First-principles data

- solid Gd(C12H22NO2)3 (C12H22NO2 has SMILES CCC(C=C([O-])C(C)(C)C)=NCCOC), molecular crystal, space group P-1, 2 formula units per primitive cell, hypothetical packing copied from the Nd analogue: PBE0-D4//rev-vdW-DF2 (remark: the same calculation in rev-vdW-DF2 missed its lab check on differences between like compounds) enthalpy of sublimation at 298 K 145.3 kJ/mol
- sublimation Ga2(C7H10F6NO2)2(Me)4(s) → Ga2(C7H10F6NO2)2(Me)4(g) (C7H10F6NO2 has SMILES COCCNCC([O-])(C(F)(F)F)C(F)(F)F), molecular crystal, SG P21/c, 2 f.u./primitive cell, hypothetical packing modeled on the In analog: r²SCAN+rVV10//rev-vdW-DF2 (remark: the same calculation in rev-vdW-DF2 missed its lab check on differences between like compounds; the molecule's bonds changed as the crystal relaxed, so its structure may be wrong; the molecule's bonding changes as it leaves the crystal) enthalpy of sublimation at 298 K 177.6 kJ/mol